Simulation summary

According to DFT-r2SCAN, an O atom (neighbours Ga at 1.92 Å (which has 5 O), In at 2.11 Å (6 O), In at 2.14 Å (6 O), In at 2.63 Å (6 O); 2.02 Å from the defect) at an O vacancy (charge +1; the missing O was bonded to 3 In and 1 Ga; nearest metals Ga at 1.7 Å, In at 1.9 Å, In at 2.4 Å, In at 3.2 Å and Ga at 3.4 Å) in amorphous InGaO_x (In/Ga = 3/1) (remark: not checked against measurements; a learned potential made the glass; it may ionize in a larger cell; this form is never the stable one in HSE06) has an isotropic ¹⁷O hyperfine constant a_iso of -45.1 MHz, an oxygen-17 principal hyperfine parameter A of smallest magnitude of -37.7 MHz, an intermediate-magnitude principal value of the ¹⁷O hyperfine tensor of -37.8 MHz and a principal ¹⁷O hyperfine coupling constant of largest magnitude of -59.6 MHz.
At the HSE06-D3(BJ)//r²SCAN+rVV10 level, the etch step (*N)2SiF2 + HF(g) + H2O(g) → (*N)SiF3 + *NH + H2O(g) (HF breaking the Si-N back bond, with H2O as the proton's relay; once the site has reacted with 1 HF) on amorphous Si₃N₄ surface terminated with 4.3 NH₂ and 4.3 NH per nm² (at the Si that starts bonded to F at 1.59, F at 1.61, N at 1.73 and N at 1.75 Å, whose 1.73 Å bond breaks, 1.16 nm² cell) (remark: r2SCAN+rVV10 missed its lab check on barriers; its edge-sharing tetrahedra may be unusually reactive; one patch of a glass that a learned potential made; one site of one small amorphous model; the surface is metastable, as it has a lower form) shows a forward barrier from the adsorbed state of 1.44 eV, a ΔE‡ measured from the separated reactants of 0.38 eV and an E(TS) − E(adsorbed products) of 1.01 eV.
At the r²SCAN+rVV10 level, tris(acetylacetonato)ruthenium adsorbed on amorphous TiO2 with 4.1 OH per nm² (1.46 nm² cell) (remark: a lower, reacted state exists; one patch of a glass that a learned potential made) shows a shortest distance from the molecule's O to the surface's H of 1.70 Å and a net Bader charge of the adsorbed molecule of 0.07 e.
According to B2GP-PLYP-D3(BJ)//ωB97X-D3(BJ), gaseous Nb(NH2)4 (name: tetraamidoniobium) (remark: not checked against measurements) has a VIE of 6.19 eV and an adiabatic ionization energy (AIE) of 5.56 eV.
According to HSE06 (relaxed in HSE06), N on O's site in amorphous In-Ga-Zn oxide (In:Ga:Zn = 4:1:1) (at an O site originally bonded to Zn at 2.02 Å, In at 2.16 Å, In at 2.16 Å, In at 2.39 Å) (remark: a learned potential made the glass; not checked against measurements, and a related check on crystals missed; one site in one model) has a (0/+1) level's depth below the conduction band minimum of 0.80 eV, a (−1/0) level's depth below the conduction band minimum of 0.64 eV, a (−1/+1) level relative to the valence band maximum of 1.51 eV, a (0/+1) level relative to the valence band maximum of 1.43 eV and a (−1/0) level relative to the valence band maximum of 1.59 eV.
According to DFT-HSE06, a Ce-for-Sn substitution in rutile SnO₂ (P4₂/mnm) (remark: this charge state isn't settled) has a d_NN(Ce–O) at q = +1 of 2.12 Å, a cerium displacement from the lattice site in the +1 charge state of 0.20 Å, a d_NN(Ce–O) at q = 0 of 2.18 Å and a cerium displacement from the lattice site in the 0 charge state of 0.00 Å.
According to HSE06 ΔSCF on r²SCAN+rVV10 geometries, a C atom (bonded to 2 H, C and Al; C-C 1.54 Å, C-Al 1.99 Å) of intact adsorbed AlEt3 on bare α-Al2O3(0001) (coverage 0.73 per nm²) (remark: its lab check passed, but had no case like this; at best metastable, as a reacted form is lower) has a C 1s core ionization energy (relative to the vacuum level of the surface with no adsorbate, calibrated using one experimental peak) of 288.67 eV.
According to optB88-vdW//rev-vdW-DF2, Ni(CH3CH(CH3)NCHCNCH(CH3)CH3)(iPr-dad) adsorbed on Si-terminated NiSi2(111) (iPr-dad: 1,4-diisopropyl-1,4-diazabutadiene) (remark: the same calculation in rev-vdW-DF2 missed its lab check) has a formation energy referenced to solid Ni and gas-phase CH₄, NH₃ and H₂ of 12.13 eV.
At the harmonic transition-state theory on RPBE//rev-vdW-DF2 level, CH₂NH₂(ads) → CHNH₂(ads) + H(ads) on TiN(100) with mixed N/Ti termination shows a log10(k_1/s⁻¹), forward step, T = 200 °C of -2.4, a log10(k_1/s⁻¹), forward step, T = 300 °C of 0.4, a log10(k_1/s⁻¹), forward step, T = 400 °C of 2.3 and a log10 k_b (s⁻¹ per site, unit coverages) at 300 °C of 12.5.
According to ωB97M-V/C-PCM//B3LYP-D4, Si–N bond scission by H₃PO₄ in water for the SiH₃–NHSiH₃ cluster model of H-rich SiN_x or polysilazane (3 further explicit waters, etchant at 1 mol/L, direct path with no adduct) (remark: this method missed its lab check; the change with temperature is unreliable; ωB97M-V's Si-N barriers are far below those from measured etch rates) has a base-10 logarithm of the per-bond Eyring rate in s⁻¹ at 80 °C and an etchant concentration of 1 mol L⁻¹ of 3.0 and a base-10 logarithm of the per-bond Eyring rate in s⁻¹ at 160 °C and an etchant concentration of 1 mol L⁻¹ of 3.0.
At the r²SCAN+rVV10//rev-vdW-DF2 level, the reaction Ru(chd)(CO)3* → Ru(cyclo[CH2CHCHCHCHCH])(CO)3* + H* on Ru(0001) precovered with 10.1 O per nm² (1.59 nm² cell, chd: 1,3-cyclohexadiene) (remark: this method puts whole depositions too far uphill) shows a ΔE of reaction with adsorbates at infinite separation of 0.58 eV.
At the DFT-PBEsol level, Mg solute at the Σ13 (510)/[001] symmetrical tilt grain boundary of fcc Cu (one solute atom per 0.98 nm²) (remark: only its sign in r2SCAN was checked against measurements) shows a solute-induced change in the work of separation per solute atom in the Rice-Wang model, solute staying where cleavage leaves it (negative = embrittling) of 0.22 eV.
At the rev-vdW-DF2 level, the dissociation of adsorbed CCHCHCHC to adsorbed CHCHCHC and C on the Rh(111) surface with atomic oxygen preadsorbed at a coverage of 6.0 nm⁻² (1.01 nm² cell) (remark: this method missed its lab check on clean surfaces' barriers) shows an activation energy from the adsorbed reactant of 1.79 eV, a reverse barrier height, E_b,rev, from products at infinite separation on the surface of 0.74 eV and a coverage-induced shift of the transition-state energy from its clean-surface value, both relative to the gas phase of 0.99 eV.
At the HISS level, a Hg-for-Ga substitution in beta-Ga₂O₃ (on the Ga site with 6 O neighbours at a mean 2.00 Å, net spin 1 μB at charge 0 and 0 μB at charge -1) shows a mass-weighted lattice relaxation ΔQ between the 0 and -1 charge states of 3.25 amu^½ Å and a maximum ionic displacement between the 0 and -1 charge states of 0.21 Å.
At the ωB97M-V//ωB97X-D3(BJ) level, the gas-phase dissociation Ti(MeCp)F3⁺ → Ti(MeCp)F2⁺ + F (remark: not checked against measurements) shows an E_diss at 0 K of 3.86 eV.
At the TASK level, a near-interface O vacancy in SiO₂/Si₃N₄ (5.2 Å into the amorphous SiO2 from interface 2, at a site bonded to 2 Si) (remark: one site in one model; one charge is only metastable; the same calculation in HSE06 missed its lab check) shows an E(+1/0) − E_V, with E_V of amorphous Si₃N₄ of -0.86 eV.
At the HSE06+D3(BJ) level, an O vacancy near the interface of amorphous SiO₂ on monolayer MoS₂ (1.8 Å into the amorphous SiO2 from interface 1, at a site bonded to 2 Si) (remark: one site in one model) shows a net spin moment, q = 0 of 0.00 μB and a smallest Si-Si interatomic distance across the vacant site (charge state 0) of 2.35 Å.
At the DFT-r2SCAN level, an O atom (bonded to 2 Ga and 1 Zn; 2.51 Å from the defect) at an O vacancy holding two H (charge 0; as two H on metals; the missing O was bonded to 1 In, 1 Ga and 2 Zn; nearest metals Zn at 1.7 Å, Ga at 1.9 Å, Zn at 2.3 Å, In at 2.4 Å and Zn at 3.5 Å) in amorphous oxide with a metal composition of In:Ga:Zn = 1:3:2 (remark: such values missed their lab check; a learned potential made the glass) shows a NQCC C_Q for ¹⁷O of 4.11 MHz and an EFG asymmetry parameter η of 0.36.
At the DFT-r2SCAN level, wurtzite GaN doped with 16.7% Nd on the cation sites (stress-free, one quasi-random Ga40Nd8N48 cell) (remark: not checked against measurements) shows a squared thickness-mode coupling factor k_t² of 2.6 %.
According to r²SCAN+rVV10 on rescaled rev-vdW-DF2 geometries, substitutional S on one Si site 0.4 Å below the Si-terminated TaSi₂(101̄2) surface (remark: the same calculation in rev-vdW-DF2 missed its lab check on pure metals) has a substitution energy of S for Si (S referenced to gas-phase H₂S minus H₂, Si to solid Si) of -1.23 eV and a ΔE_seg (this site minus the equivalent site at 4.2 Å depth) of -2.00 eV.
According to r²SCAN + Boltzmann transport with a constant relaxation time, B2 CaTl (r2SCAN structure) (remark: this method missed its lab check on Hall coefficients for a constant mean free path) has an ordinary Hall effect (OHE) coefficient at 295 K (weak field, negative for electrons) of 0.367 ×10⁻¹⁰ m³/C.
At the HSE06 on r²SCAN geometries level, a Ga atom (with a share of the trapped electrons; neighbours O at 1.86, 1.91 and 1.91 Å; nearest metal Ga at 2.57 Å; 1.65 Å from the defect) at an O vacancy (charge 0; the missing O was bonded to 2 Ga and 1 Zn; nearest metals Ga at 1.4 Å, Ga at 1.7 Å, Zn at 2.0 Å, Zn at 3.0 Å and In at 3.2 Å) in amorphous oxide with a metal composition of In:Ga:Zn = 2:1:2 (remark: such values missed their lab check; a learned potential made the glass) shows a nuclear quadrupole coupling constant C_Q of ⁷¹Ga of 14.1 MHz and an EFG asymmetry parameter η of 0.62.
According to DFT-r2SCAN, an In atom (bonded to 5 O; 3.93 Å from the defect) at an O vacancy holding one H (charge -1; as H on metal; the missing O was bonded to 2 In and 2 Zn; nearest metals Zn at 1.8 Å, Zn at 1.9 Å, In at 2.1 Å, In at 2.5 Å and Zn at 3.6 Å) in amorphous oxide with a metal composition of In:Ga:Zn = 4:2:3 (remark: not checked against measurements; a learned potential made the glass; it may ionize in a larger cell; metals trap two of the electrons, and in HSE06 such forms are almost never as stable as charge +1; without the cell's charged background, about 0.2 eV higher per unit of positive charge; with the core hole its sign may differ) has an initial-state indium 1s core-electron binding energy minus its mean value in the film without defects of 0.07 eV and an initial-state In 1s core-level shift (CLS) from the same atom's binding energy in the pristine structure of 0.12 eV.
At the RPBE on rescaled r²SCAN geometries level, a freestanding NW (wire axis ∥ [21̄1̄0], D = 0.79 nm) of VSi₂ (P6₂22) (18 atoms per repeat, as V6Si12) (remark: not checked against measurements; partly reconstructed from the ideal cut) shows an E − E_bulk per atom at 0 K of 0.768 eV per atom and a (E − E_bulk)/A at 0 K (A the nominal surface area) of 1.91 J m⁻².
According to r²SCAN+rVV10, Ge-substituted perovskite BaTiO₃ (1 Ge on Ti sites per 8 formula units) (stress-free, space group R3m, pseudocubic axes a ≤ b ≤ c) (remark: not checked against measurements; the cell is polar, so this may be a frozen ferroelectric's response; includes local shifts around the defects) has an ionic polarization calculated from formal charges of 17.4 μC cm⁻².
According to PBE0-D3(BJ)//ωB97X-D3(BJ), the gas-phase dissociative electron attachment e⁻ + La(vinyl)Cl2 → La(vinyl)Cl⁻ (rearranged) + Cl (remark: not checked against measurements) has a thermodynamic threshold energy at 0 K of 4.48 eV.
According to B2GP-PLYP-D3(BJ)//ωB97X-D3(BJ), the dissociative attachment process e + CH₃ → H + CH₂⁻ in the gas phase (remark: not checked against measurements) has a thermodynamic threshold energy at 0 K of 4.11 eV.
According to r²SCAN+rVV10, the reaction Si-N + HF → Si-F + H-N of one molecule with one Si-N bond in amorphous SiBCN with 8% H (modelled as Si28B24N54C8H10) (at one 1.83 Å bond picked for a low product, with the attacked Si bonded to 3 N and 1 C, and the leaving N to 1 B and 2 Si at angles of 97° and 127° to the bond) (remark: this method missed its lab check on reaction energies; the glass is a bond-switching model; this glass's gap and easiest reactions may be those of defects) has an energy of the product minus that of the free molecule plus the empty glass of -3.05 eV.
At the r²SCAN+rVV10 level, HfO₂ with vanadium on 12.5% of its cation sites and charge-compensating vacancies on 3.12% of its cation sites, in the polar orthorhombic Pca2_1 phase (stress-free, one quasi-random Hf27V4O64 cell, uniform polarization reversal through the tetragonal structure) (remark: the tetragonal structure is distorted) shows a V‡ per cation site of 33.44 Å3 and a theoretical energy gap (at the transition state) of 2.14 eV.
At the PBE0-D3(BJ)/SMD//B3LYP-D4 with no outer waters and a literature proton hydration energy level, aqueous dissociation ([In(C₂HO₄)(H₂O)₆]^2+ = [In(C₂O₄)(H₂O)₄]^+ + 2 H₂O + H^+) (ligand, in any protonation state: oxalate) (remark: the same calculation in ωB97M-V/SMD missed its lab check; the method's mean absolute error on like measurements is 4.1 log units) shows a pKa value at 25 °C of -8.4.
At the a collision-limit estimate on PBE0-D3(BJ) level, the gas-phase reaction Ir(Me-amd)(cod) → Ir(Me-amd) + cod (Me-amd: N,N'-dimethylacetamidinato, cod: 1,5-cyclooctadiene) (remark: not checked against measurements) shows a log10 of the upper-bound first-order rate constant (s⁻¹) in the high-pressure limit at 200 °C of -32.5, a log10 of the upper-bound first-order rate constant (s⁻¹) in the high-pressure limit at 300 °C of -23.2 and a log10 of the upper-bound first-order rate constant (s⁻¹) in the high-pressure limit at 400 °C of -16.6.
At the r²SCAN + transition-state theory with r²SCAN vibrations level, Si_Hf-V_Hf pair in HfSi₂ (Cmcm) (remark: this method missed its lab check on diffusion in compounds; a lower path may exist) shows a lg D of the migrating defect in the [100] direction (a axis), D in cm² s⁻¹, 300 °C of -31.2.